DFT results

compound & space group & system & functional & cell volume per atom [Å³ per atom] \\
\hline
Fe$_4$AlSi$_3$ & P4/mmm, #123 & under biaxial strain of -1.6% in the (100) plane & MACE-MPA-0 (machine-learned potential) & 10 \\